First-principles data

formula	symmetry	case	theory	remark	result
As4SeS2	R-3m, no. 166	-	r2SCAN+rVV10	-	G_VRH 22.84 GPa; E_Hill 57.18 GPa; second-order elastic constant C11 118.7 GPa; second-order elastic constant C12 43.39 GPa; second-order elastic constant C13 27.91 GPa; second-order elastic constant C33 25.53 GPa
Pt3Ni2Al	Cmmm	-	SevenNet-0 (machine-learned potential)	-	G_VRH 54.42 GPa; E_Hill 149.6 GPa; Poisson's ratio (Voigt–Reuss–Hill average) 0.375; longitudinal sound speed in the polycrystalline material 4.313 km/s; polycrystalline transverse sound velocity 1.931 km/s; Debye characteristic temperature from elastic data 270.2 K
Hg2Zn3Se5	R3m	-	Stillinger-Weber (force field)	-	G_VRH 24.03 GPa; E_Hill 63.67 GPa; second-order elastic constant C11 103.6 GPa; second-order elastic constant C12 47.34 GPa; second-order elastic constant C13 39.24 GPa; second-order elastic constant C33 89.23 GPa
AlPt2Ti	P4/mmm, no. 123	-	EAM (force field)	doubtful: it relaxed to a cell whose proportions differ from the given one's by over 8%	G_VRH 46.55 GPa; E_Hill 128.6 GPa; second-order elastic constant C11 256.8 GPa; second-order elastic constant C12 128.8 GPa; second-order elastic constant C13 159.6 GPa; second-order elastic constant C33 214.6 GPa
Pb7Se3Te4	R-3m, no. 166	R-3m ordering, 43% unlike pairs	MACE-MPA-0 (machine-learned potential)	-	G_VRH 21.30 GPa; E_Hill 54.41 GPa; total-energy difference E − E(ordered R3m) -0.751 meV atom⁻¹; Poisson's ratio (Voigt–Reuss–Hill average) 0.277; longitudinal sound speed in the polycrystalline material 2.964 km/s; polycrystalline transverse sound velocity 1.646 km/s
InGa3P3Sb	P3m1	-	PET-OMAD-S (machine-learned potential)	-	G_VRH 32.19 GPa; E_Hill 82.94 GPa; second-order elastic constant C11 109.9 GPa; second-order elastic constant C12 50.12 GPa; second-order elastic constant C13 30.98 GPa; second-order elastic constant C33 144.3 GPa
RhTi5	C2/m, no. 12	-	MACE-MPA-0 (machine-learned potential)	-	G_VRH 45.13 GPa; E_Hill 122.6 GPa; Poisson's ratio (Voigt–Reuss–Hill average) 0.358; longitudinal sound speed in the polycrystalline material 5.928 km/s; polycrystalline transverse sound velocity 2.788 km/s; Debye characteristic temperature from elastic data 368.4 K
Fe3PdNi12	P4/mmm	-	EAM (force field)	-	G_VRH 67.65 GPa; E_Hill 177.8 GPa; second-order elastic constant C11 208.6 GPa; second-order elastic constant C12 135.4 GPa; second-order elastic constant C13 137.9 GPa; second-order elastic constant C33 193.3 GPa
Ga4C3	R-3m	-	PBEsol	-	G_VRH 102.1 GPa; E_Hill 248.8 GPa; second-order elastic constant C11 322.9 GPa; second-order elastic constant C12 107.8 GPa; second-order elastic constant C13 55.74 GPa
ordered AlSb0.5As0.5	R-3m, no. 166	-	SOGGA	-	G_VRH 27.05 GPa; E_Hill 70.21 GPa; second-order elastic constant C11 96.36 GPa; second-order elastic constant C12 38.56 GPa; second-order elastic constant C13 34.23 GPa; second-order elastic constant C33 114.8 GPa
SnCs2ClBr5	I4mm, no. 107	-	PBEsol	-	G_VRH 6.22 GPa; E_Hill 15.72 GPa; second-order elastic constant C11 20.61 GPa; second-order elastic constant C12 4.72 GPa; second-order elastic constant C13 8.02 GPa
CoIr9Ru2	P4/mmm, no. 123	-	PET-OMat-S (machine-learned potential)	-	G_VRH 204.5 GPa; E_Hill 501.7 GPa; second-order elastic constant C11 514.7 GPa; second-order elastic constant C12 200.5 GPa; second-order elastic constant C13 202.4 GPa; second-order elastic constant C33 510.8 GPa
SnCsSbBr6	P312, no. 149	-	r2SCAN	-	G_VRH 2.16 GPa; E_Hill 6.05 GPa; second-order elastic constant C11 17.45 GPa; second-order elastic constant C12 13.98 GPa; second-order elastic constant C13 8.55 GPa
Al2Ga4P3As3	Pm, no. 6	-	GFN1-xTB (tight binding)	-	G_VRH 32.47 GPa; E_Hill 82.91 GPa; Poisson's ratio (Voigt–Reuss–Hill average) 0.277; empirical Vickers hardness estimate 4.902 GPa; longitudinal sound speed in the polycrystalline material 5.140 km/s; polycrystalline transverse sound velocity 2.855 km/s
InScTeS5	P1, no. 1	-	MACE-MPA-0 (machine-learned potential)	-	G_VRH 7.80 GPa; E_Hill 18.96 GPa; Poisson's ratio (Voigt–Reuss–Hill average) 0.216; longitudinal sound speed in the polycrystalline material 2.646 km/s; polycrystalline transverse sound velocity 1.592 km/s; Debye characteristic temperature from elastic data 168.3 K
ZnCo2Lu3	P4/mmm, no. 123	lattice parameters set to Y3Co2Zn values	PET-OMat-S (machine-learned potential)	-	G_VRH 25.94 GPa; E_Hill 67.35 GPa; second-order elastic constant C11 107.7 GPa; second-order elastic constant C12 38.81 GPa; second-order elastic constant C13 46.57 GPa; second-order elastic constant C33 53.53 GPa